Calculated properties

According to PBE+D3(BJ), monoclinic ordered TiS₁.₇₅Te₀.₂₅ (space group Pm) (+2% (001) biaxial strain, out-of-plane dimension fixed) has a calculated bandgap of 0.0 eV.